Computed values

boron antimonide, 2D form, -1% biaxial strain in its plane by r2SCAN -> ionization energy 4.60 eV
Zn5S3SeTe (space group Imm2), -1% biaxial strain in the (001) plane by PET-OMAD-S (machine-learned potential) -> volume 21.3 Å³/atom
Al (space group Fm-3m) by PBE+D3 -> bulk modulus 84 GPa; vs lab value: bulk modulus 70 GPa
ZnSnO2 (space group P4mm) by PBE+D3(BJ) (remark: doubtful) -> lattice constant c 4.441 Å
Fe2SnSi (space group P-6m2) by LDA -> net moment 0.51 μB/atom
KNO3 (space group R3m) by PBE+D3(BJ) -> theoretical band gap 3.00 eV
10H-carborundum (space group P3m1), +2% uniaxial strain along [0001], other dimensions held by PBEsol -> hole mass (harmonic mean over directions) 0.700 m_e, energy relative to the unstrained cell 6.645 meV/atom, uniaxial stress, positive in tension 10.45 GPa; vs lab value: unstrained SiC (6H, P63mc): hole mass 1 m_e (single overall value)
Al2B2N3P (space group Amm2) by PBEsol -> volume 9.9 Å³/atom